Computed values

Q: What does r2SCAN+rVV10 give for C₁₇H₁₇BrO₄ (P1̄)?
A: The energy separation between the two highest valence bands is 0.01 eV.

Q: What does DFT (r2SCAN) give for the Y-Zn-Ga-Al compound Y₂Zn₃Ga₄Al (P4̄m2)?
A: The average volume of yttrium atoms by Bader partitioning is 16.8 Å³, the average volume of zinc atoms by Bader partitioning is 17.2 Å³, the average volume of gallium atoms by Bader partitioning is 21.2 Å³ and the average volume of aluminum atoms by Bader partitioning is 11.0 Å³.

Q: What does DFT (r2SCAN) give for Ti3Bi (P21/m)?
A: The elastic constant C46 is -12.0 GPa.

Q: What does DFT (r2SCAN) give for the W-Co-Rh compound W₂Co₃Rh₃ (Amm2)?
A: The Fermi-level density of states g(E_F) in the presence of SOC is 0.69 per eV per atom and the atomisation energy per atom including spin-orbit effects is 5.67 eV atom⁻¹.

Q: What does DFT (r2SCAN) give for Na2S (P63/mmc)?
A: The calculated minimum vertical gap between the valence and conduction bands is 2.48 eV.

Task: estimate the DFT (r2SCAN) result for LaCuSe₂ (lanthanum copper selenide) (P2₁/c).
Answer: absolute value of the nuclear quadrupole coupling constant of copper 8.66 MHz and highest nuclear quadrupole resonance frequency of copper 4.41 MHz

Task: estimate the DFT (r2SCAN) result for Cs2Rb2RhO4 (C2/m).
Answer: elastic shear modulus 12.5 GPa, Young's modulus (Y) 33.1 GPa, Poisson's ratio ν 0.32, density 4.85 g/cm^3, B 28.7 GPa and A_U 1.7

Q: What does hybrid DFT (HSE06) give for AgMgF₆ (silver magnesium fluoride) (P3̄1c)?
A: The calculated band gap is 2.06 eV.